First-principles data

When LiSiB₆ in Cmce is calculated with r2SCAN+rVV10 with the gap of HSE06, with independent particles, the film's extinction coefficient k at 633 nm is 0.00 and the film's refractive index n at 633 nm is 2.93.
When KHI₂ in P2₁/c (gap: HSE06, wavelength: 589, thickness: 500) is calculated with r2SCAN with independent particles and HSE06's gap, at long wavelengths, the long-wave refractive index by independent particles is 1.79 and the long-wave birefringence by independent particles is 0.318.
When the (110) surface of HgGaAlSiAs4 in I-4 is calculated with DFT (r2SCAN) (remark: may be polar), the surface energy is 0.66 J/m2.
When TiZnCuCsSe₄ in Pc is calculated with HSEsol, the electronic permittivity is 4.55, the lowest optical vibration at Γ is 36 cm⁻¹ and the highest vibration at Γ, with the longitudinal shift is 378 cm⁻¹.
We ran DFT (r2SCAN) on Be₂B₂O₅ in Cm and found that its bulk modulus is 196 GPa.
When Hf3ZrC4 in Pm-3m is calculated with anisotropic Eliashberg theory in r2SCAN, the superconducting temperature by anisotropic Eliashberg theory in r2SCAN is 0.0 K.
We ran DFT (r2SCAN) on ZnSb2O6 in P42/mnm and found that its bulk modulus is 196 GPa.
We ran r2SCAN+rVV10 on the (31-1) surface of Cs2RbAsTe3 in C2/c and found that its surface energy is 0.25 J/m2.
When a (0 1 0) slab of Ba₅Pd₄S₂ (barium palladium sulfide) in Immm is calculated with DFT (PBEsol), the surface energy is 0.28 J/m2.
When Ta₆O (tantalum oxide) in Fddd is calculated with DFT (r2SCAN), the formation energy is -0.62 eV/atom.
We ran DFT (r2SCAN) on Bi₂InO₅ (bismuth indium oxide) in Pnma and found that its volume is 14.8 Å³/atom.
We ran hybrid DFT (HSE06) on Nd₂WO₆ (neodymium tungsten oxide) in P2₁2₁2₁ (remark: 4f levels left out) and found that its theoretical least direct gap is 4.87 eV.